Calculations on Pt₂ZrAl (11-21) (P6₃/mmc, No. 194) with DFT (PBEsol) yield a γ_surf of 2.2 J/m². Calculations on Sc₄Ta₂C₅ (P2/m, No. 10) with DFT (r2SCAN) (remark: the magnetic order is undecided) yield a largest atom-resolved magnetic moment of 0.03 μ_B, a spontaneous magnetization of 0.04 T and an absolute spin polarisation at the Fermi level of 31 %. With DFT (r2SCAN), we obtain for Ta4Pd2C3 (P-3m1) a net spin moment of 0.0 μB/atom. With DFT (r2SCAN), we obtain for Cd₂O(SO₄) (C2/c, No. 15) a V/N of 14 Å^3/atom.